| Compound | Functional | Remark | ΔrE for separately adsorbed species [eV] |
|---|---|---|---|
| AlH3F* → AlH3* + F* step on Al-terminated D0₂₃-ZrAl3(110) | rev-vdW-DF2 | this method puts whole depositions too far uphill | -0.21 |